Calculated properties

With r2SCAN, we obtain for interstitial B at the coincidence interface of B20 CoSi(001) with Ru(0001) (most stable site, one solute atom per 0.96 nm², matched at 5:15 surface cells, rotated by 11.6°, Ru strained by 2.5% and -1.4%) (remark: an idealized interface, with no sites tried inside the Ru; r2SCAN probably overstates its magnetism; the host has moments that may be an artifact; the interface was relaxed in a higher electronic state) a shortest B-Co distance from the solute of 1.95 Å, a shortest B-Ru distance from the solute of 2.03 Å, a shortest B-Si distance from the solute of 2.25 Å, a Bader charge of the B solute of -0.25 e and a Voronoi volume of the B solute of 8.9 Å³.